Computed values

When gaseous Al(tBu)Cl2 (name: (tert-butyl)dichloroaluminium) is calculated with ωB97M-V//ωB97X-D3(BJ), the Al-centred 3p character of the orbital holding the additional electron in the structurally relaxed anion is 42 %, the Al-centred 3s character of the orbital holding the additional electron in the structurally relaxed anion is 26 %, the Cl-centred 3p character of the orbital holding the additional electron in the structurally relaxed anion is 12 %, the C-centred 2p character of the orbital holding the additional electron in the structurally relaxed anion is 8 %, the portion of the geometry-optimised anion's extra-electron orbital falling outside the shells occupied in the free atoms is 9 % and the r_rms (added-electron orbital, anion at its optimized geometry) is 2.1 Å.

We ran ωB97M-V//ωB97X-D3(BJ) on gaseous AlH3 (name: aluminium trihydride) and found that its Al-centred 3p character of the orbital holding the additional electron in the structurally relaxed anion is 82 %, its Al-centred 3s character of the orbital holding the additional electron in the structurally relaxed anion is 9 %, its H-centred 1s character of the orbital holding the additional electron in the structurally relaxed anion is 5 % and its r_rms (added-electron orbital, anion at its optimized geometry) is 2.3 Å.